the pre-reaction complex of the gas-phase protolysis NiCl₂ + HI → NiClI + HCl (triplet) was studied in PW6B95-D3(BJ)//ωB97X-D3(BJ) (remark: not checked against measurements), where its enthalpy at 298 K with respect to the infinitely separated reactants equals -42.7 kJ/mol.
Within r²SCAN, a Bi_As center in Al3 As4 In1 (space group No. 215) (an ordered alloy) is found to have an unpaired electron count at charge +1 of 1, an unpaired electron count at charge 0 of 0.0 and a m_loc(Bi), q = +1, PAW-sphere projection of 0.30 μ_B.
Within HSE06 on r2SCAN geometries, an O vacancy holding one H (charge 0; as H on metal; the missing O was bonded to 1 In, 1 Ga and 1 Zn; nearest metals Ga at 2.1 Å, Zn at 2.2 Å, In at 2.2 Å, Zn at 3.3 Å and Zn at 3.5 Å) in a-In–Ga–Zn–O with cation ratio In:Ga:Zn = 1:3:6 (remark: not checked against measurements; a learned potential made the glass; it may ionize in a larger cell; this form is never the stable one in HSE06) is found to have an rms width of the whole ESR spectrum from In, Ga and H hyperfine coupling of 158.1 mT, a standard deviation of the full EPR spectrum due to In, Ga and H hyperfine splittings excluding the largest-contributing nucleus of 19.9 mT and an effective fraction of the ~150-atom cell over which the spin is delocalised (participation ratio) of 0.020.
F_O in amorphous In-Ga-Zn-O (In:Ga:Zn = 1:3:2) (at an O site originally bonded to Ga at 1.84 Å, Zn at 1.88 Å, In at 2.22 Å) was studied in HSE06 (remark: a learned potential made the glass; not checked against measurements; one site in one model), where its Fermi level, counted upwards from the conduction band minimum, at which the ion takes two electrons and parts into a neutral O vacancy and a distant ion (charge +1) equals 0.26 eV.
Within DD-RSH-CAM, a W_Cd center in Cd1 Mg3 Te4 (space group No. 215) (an ordered alloy) is found to have a PL FWHM (300 K, electron capture, initial charge +1) of 0.32 eV.
One impact of a neutral 25 eV He atom on rearranged amorphous Si₃N₄ with F and NH (incident along the normal, aimed at a point 0.1 Å from the highest Si atom, on a line that passes 0.69 Å from F 0.6 Å above the top and 0.10 Å from Si 0.8 Å below the top, slab at 0 K, at the moment of the greatest force on the projectile) was studied in r2SCAN+rVV10 on r2SCAN geometries (remark: not checked against measurements; one trajectory, not a mean; a learned potential made the glass), where its potential energy referenced to the undisturbed surface and a distant projectile equals 11.69 eV.
a Si dangling bond (backed by three O) with added OH near the interface of SiO2 on Si0.5Ge0.5(001) strained to Si (3.2 Å into the amorphous SiO2 from interface 2) was studied in r²SCAN (remark: one site in one model; the site was built around H, so may be tight; a lower structure may be missing; not checked against measurements), where its free-radical OH binding energy (positive for binding), total charge 0 unchanged equals 5.90 eV, its binding energy relative to the gas-phase OH radical (positive when bound), Fermi energy at the VBM of Si₀.₅Ge₀.₅ equals 5.90 eV, its E_b (>0 bound, free OH radical reference) at midgap E_F of Si₀.₅Ge₀.₅ equals 5.90 eV and its OH removal energy to a free OH radical with E_F at the Si₀.₅Ge₀.₅ conduction-band minimum equals 5.90 eV.
Within transition-state theory on HSE06-D3(BJ)//r2SCAN+rVV10 with a ωB97M-V cluster correction, the etch step (*Si)2(*SiH)Ge(OH) + H2O(g) + H2O(g) → (*Si)2Ge(OH)2 + *SiH2 + H2O(g) (H2O breaking the Ge-Si dimer bond, with a second H2O as the proton's relay) on Si₀.₅Ge₀.₅(100)-(2×1):H (one H per dimer atom) (at the Ge that starts bonded to O at 1.81, Si at 2.40, Si at 2.41 and Si at 2.46 Å, whose 2.46 Å bond breaks, 1.22 nm² cell) (remark: r2SCAN+rVV10 missed its lab check on barriers; a lower path may exist; one random arrangement of the alloy; the saddle may be that of another motion) is found to have a log10 of the rate constant in s⁻¹ for reaction from the adsorbed state at 25 °C of -14.4, a log10 of the rate constant in s⁻¹ for reaction from the adsorbed state at 250 °C of -3.0 and a log10 of the rate constant in s⁻¹ for reaction from the adsorbed state at 600 °C of 3.0.
Within DLPNO-CCSD(T)/CBS//B3LYP-D4 plus ωB97M-V/SMD solvation, the aqueous-phase Ge–O bond-breaking reaction between HF and GeH₃-OH (3 further explicit waters, etchant at 1 mol/L, associative path) (remark: this method missed its lab check; no saddle was found, so a constrained structure stands in for it) is found to have a free energy of the third transition state (Ge-O bond breaking) with respect to the isolated reactants at 25 °C of 16.3 kJ/mol.
Within harmonic transition-state theory on optB88-vdW//rev-vdW-DF2, the surface reaction Hf(NH)F₄(ads) → Hf(HF)NF₃(ads) on HfN(100) with Hf/N termination (remark: the same calculation in rev-vdW-DF2 missed its lab check on barriers; no saddle, and the path may rise further) is found to have a log10(k_1/s⁻¹), forward step, T = 200 °C of -23.0, a log10(k_1/s⁻¹), forward step, T = 300 °C of -16.4, a log10(k_1/s⁻¹), forward step, T = 400 °C of -11.8 and a lg(k_rev/s⁻¹) at 300 °C of 7.7.
Within rev-vdW-DF2, an ordered monolayer of the amine C10H6F17N (R-NH2 → RNH2*, R = 1H,1H,2H,2H-perfluorodecyl) on pristine (0001) surface of hexagonal La₂O₃ (3.74 molecules per nm², 2 per cell) (remark: this kind of calculation missed its lab check) is found to have a monolayer thickness (top atom of the uncoated surface to top atom of the molecules, excluding H) of 14.2 Å.
the reaction Ti(CH3)Cl3* + Al* → Ti(CH3)Cl2* + AlCl* on Al-terminated γ-TiAl(110) precovered with 17.5 Al per nm² (1.37 nm² cell) was studied in harmonic transition-state theory on r2SCAN+rVV10//rev-vdW-DF2 (remark: the same calculation in rev-vdW-DF2 missed its lab check on clean surfaces' barriers; the energy of spin polarization is rev-vdW-DF2's; only an estimate, as no saddle converged; the slab's lower magnetic state isn't used; may be too fast, as any rise to the separated fragments isn't counted), where its log10(k_f/s⁻¹) at 200 °C, per site at unit coverages equals 13.0, its log10(k_f/s⁻¹) at 300 °C, per site at unit coverages equals 13.1 and its log10(k_f/s⁻¹) at 400 °C, per site at unit coverages equals 13.1.
Within r2SCAN on HSE06 geometries, a nearest-neighbor Ga_Si–Naᵢ pair in alpha-quartz silica (charge +1, spin 1/2, about C1 symmetry, nucleus: Si with 4 O at 1.59 to 1.70 Å, 1.7 Å from the atom with the most spin) (remark: HSE06, which gave the structure, may spread the hole too far; the isotropic part lacks core polarization) is found to have a ²⁹Si a_iso of 29.4 MHz and an A_dip(²⁹Si) (A∥ = A_iso + 2A_dip) of -0.44 MHz.
interstitial Ir in amorphous La₂Hf₂O₇ (charge +1, mean over cells' lowest sites) was studied in r²SCAN (remark: this method missed its lab check; a learned potential made the glass), where its distance between Ir and the closest atom equals 2.04 Å.
A freestanding 2.14 nm thick membrane with (001) surface orientation, made of Al3 Ru2 (space group No. 139) (15 atomic layers, both faces Al-terminated and cut 1.26 Å above the next Ru layer, 300 K, current along [110]) was studied in r²SCAN (remark: not checked against measurements), where its Sharvin conductance per unit width equals 13.6 G₀/nm, its specific ballistic conductance G_b/A equals 0.494 ×10¹⁵ S/m², its ballistic conductance per area normalized to the bulk value equals 0.961 and its relative conductivity σ/σ_bulk (constant-τ approximation, same τ for both) equals 1.05.
P21/c HfO₂ with Se substituting for 1.56% of the anions (stress-free, Hf32O63Se cell) was studied in r²SCAN (remark: not checked against measurements), where its average high-frequency dielectric constant ε_∞ equals 4.69.
Si₃Ge (P-4m2) with a substitutional N concentration of 3.8×10²⁰/cm³ (3.12% of Ge lattice sites) (ordered alloy, periodic array of neutral dopants, at the undoped r2SCAN lattice, site symmetry m) was studied in r²SCAN (remark: not checked against measurements; another form is close in energy, and other methods may prefer it), where its mean NN distance d_NN of N equals 2.177 Å, its shortest distance from N to an atom in its first coordination shell equals 1.849 Å, its largest distance from N to a nearest neighbor equals 3.156 Å, its distance of N from the ideal lattice position equals 0.58 Å, its M_tot per dopant equals 1 μ_B and its average bond length of the replaced host atom before doping equals 2.396 Å.
Within r2SCAN + Landauer transport, Ti substituting for Si at the Σ3 (112)[1-10] symmetric tilt grain boundary in fluorite CoSi2 (2.89 solute atoms per nm²) (remark: this method missed its lab check on pure metals' clean boundaries; may not be converged) is found to have an added area-specific resistance vs. the undoped boundary of -0.030 fΩ m², a specific resistance of 1.68 fΩ m², a R̄ of 57.7 % and a Landauer G/A of 0.3435 ×10¹⁵ S/m².
Within optB86b-vdW, a heterobilayer of PtSSe over PtSe₂, stacked AbC CaB, with atomic planes Se, Pt, S from the bottom up in the upper layer (sites lettered from the bottom, anions in capitals, strained to a common lattice) (remark: not checked against measurements) is found to have a potential step (top vacuum minus bottom vacuum) of -706.0 mV.
Within r²SCAN, a Zn atom (bonded to 4 O; to 5 O without the defect; 3.65 Å from the defect) at an O vacancy holding two H (charge 0; as two H on metals; the missing O was bonded to 1 Ga and 3 Zn; nearest metals Ga at 1.8 Å, Zn at 2.0 Å, Zn at 2.7 Å, Zn at 2.8 Å and Zn at 3.1 Å) in amorphous Ga-Zn oxide (Ga:Zn = 1:5) (remark: such values missed their lab check; a learned potential made the glass) is found to have a ⁶⁷Zn quadrupole coupling constant (C_Q) of 12.8 MHz and a quadrupole asymmetry parameter η of 0.89.
Within LAK on r2SCAN geometries, an O atom (bonded to 2 In and 1 Zn; to 3 In and 1 Zn without the defect; 3.30 Å from the defect) at an O vacancy (charge +2; the missing O was bonded to 2 In and 1 Zn; nearest metals Zn at 1.7 Å, In at 2.5 Å, In at 2.6 Å, In at 3.4 Å and In at 3.5 Å) in amorphous In-Ga-Zn oxide (In:Ga:Zn = 10:1:1) (remark: such values missed their lab check; a learned potential made the glass) is found to have a ¹⁷O quadrupolar coupling constant C_Q of 4.46 MHz.
SnO₂ (P42/mnm) heavily doped with Mn to 1.1×10²¹ cm⁻³ (4.17% substitution of Sn) (periodic array of neutral dopants, at the undoped r2SCAN lattice, no spin-orbit coupling) was studied in LAK on r2SCAN geometries (remark: not checked against measurements), where its M_tot per dopant equals 3 μ_B, its local spin moment m_Mn equals 2.93 μ_B and its mag. moment on the atoms bonded to Mn equals -0.04 μ_B.
Within r2SCAN on r2SCAN+rVV10 geometries, an N atom (in C6H18N3Ti; bonded to 2 C and Ti, and to Co of the surface) of the adsorbed product of the step Ti(NMe2)4 → Ti(NMe2)3* + NMe2* on pristine Co(0001) (coverage 1.19 per nm²) (remark: the product may have lower forms) is found to have a Bader charge on N in the ground state of -1.21 e, a Bader charge on core-ionised N, counting the hole's positive charge of -1.19 e and an increase in the adsorbate's Bader electron population with the core hole (an overestimate of the charge transfer) of 0.68.
Within r²SCAN, an O atom (neighbours Zn at 1.90 Å (which has 4 O), Zn at 1.96 Å (4 O), Zn at 1.98 Å (3 O), Zn at 2.01 Å (4 O); H at 2.27 Å; 2.27 Å from the defect) at interstitial H (charge -1; as H on metal; nearest metals Zn at 1.6 Å, Zn at 1.7 Å, Zn at 2.4 Å, Zn at 2.5 Å and In at 3.1 Å) in amorphous In-Zn mixed oxide with a molar In-to-Zn ratio of 1:5 (remark: not checked against measurements; a learned potential made the glass; usually not the lowest form at this charge; without the cell's charged background, about 0.2 eV higher per unit of positive charge; with the core hole its sign may differ) is found to have an O 1s binding energy shift in the initial-state approximation, relative to the O mean in the pristine film of 0.12 eV and a ΔE_B(O 1s, initial state) with respect to the same site in the defect-free cell of -0.55 eV.
Within TASK on r2SCAN+rVV10 geometries, a ferroelectric Pca2_1 Hf₀.₅Zr₀.₅O₂(001) film sandwiched between W(110) electrodes under short-circuit conditions (8 cation planes thick, ordered alloy, bcc W strained to fit the film, abrupt single-domain model, polarization counted from cubic fluorite, with 1/2 H added for each outermost cation at its top interface, polarized toward the top interface) (remark: not checked against measurements) is found to have a ΔΦ_Bn (top interface, vs. stoichiometric interface) of -0.18 eV.
gaseous ScH(iPr)2⁻ (doublet, rearranged, anion of: hydridodiisopropylscandium) was studied in ωB97X-D3(BJ), where its Hirshfeld charge on Sc equals 0.08 e and its net Hirshfeld spin population at the Sc site equals 0.90.
A nearest-neighbor F_O–Vac_O pair in zircon-type ZrSiO₄ (charge +1) was studied in r²SCAN (remark: such values missed their lab check, which had only other elements), where its Zr 3d binding energy shift from the defect-free crystal in the initial-state approximation, for one atom 3.1 Å from the defect centre (lower value of 2 site types at this distance) equals 0.16 eV, its initial-state Zr 3d core-level binding energy shift relative to the pristine crystal for an atom 3.1 Å from the defect center (higher value of 2 inequivalent site types at that distance) equals 0.41 eV, its Zr 3d binding energy shift from the defect-free crystal in the initial-state approximation, for one atom 3.3 Å from the defect centre (lower value of 2 site types at this distance) equals 0.42 eV and its initial-state Zr 3d core-level binding energy shift relative to the pristine crystal for an atom 3.3 Å from the defect center (higher value of 2 inequivalent site types at that distance) equals 0.49 eV.
Those unreacted O-H bonds that were held in place (3 per cell) around the step O-H* + O-SiH2(NHtBu)* → (O)2SiH2* + tBuNH2 (earlier: SiH2(NHtBu)2 binds at O-H and loses NHtBu as tBuNH2) on amorphous InGaZnO₄ with 6.9 OH/nm² (1.2 nm² cell) was studied in finite-field PBEsol (remark: not checked against measurements; one small patch, and a learned potential made the glass; the product may have lower forms; each bond is taken as a local mode), where its ΣI_IR of their stretches (after the step, E ∥ surface normal) equals 53 km/mol.
Within r2SCAN+rVV10, the band of the antisymmetric deformation of CH3 bonded to N (mixed with the umbrella of CH3 bonded to N; 4 modes per cell) at the reacting site after the step SiMe3(NMe2) → SiMe3* + NMe2* on O-covered W(110) (2×1, 0.5 ML, threefold hollows) (1.1 nm² cell) (remark: not checked against measurements; the product may have lower forms) is found to have an absolute IR intensity A per cell (E-field perpendicular to the surface) of 0.7 km/mol.
Within LDA, layered hexagonal Zn₀.₆₇Mg₀.₃₃O doped with 8.33 cat% Ca, held flat (stress-free, one quasi-random Zn28Mg16Ca4O48 cell) (remark: not checked against measurements) is found to have a lattice parameter a of 3.449 Å and a cell length c of 4.324 Å.
Within r2SCAN+rVV10, a C atom (bonded to 2 H, O and C; one of 4 alike) of intact adsorbed Si(OEt)4 on bare C54-phase TiSi₂(001) (coverage 0.64 per nm²) (remark: the thin slab distorts; the surface is metastable, as it has a lower form) is found to have a C–H bond length of 1.10 Å, a C–O bond length of 1.42 Å, a C–C bond length of 1.51 Å and a z coordinate relative to the highest non-hydrogen atom of the slab without adsorbate of 3.4 Å.
Si₂H₆_ads → 2 SiH₃_ads on Ir(111) (initial acac coverage 3.1 nm⁻²) (1.61 nm² cell, acac: acetylacetonate) was studied in harmonic transition-state theory on rev-vdW-DF2 (remark: this method missed its lab check on clean surfaces' barriers; a bond is so stretched that an adsorbate may be little more than its pieces; the layer rearranges into a higher form than its reference, and a lower one may exist; the layer has a lower arrangement that the search missed; the search may have missed a lower arrangement of the layer; the path may rise further; only an estimate, as no saddle converged), where its log10 of the reverse rate coefficient in s⁻¹ per surface site at 300 °C, for unit coverages of the reacting species equals -18.7.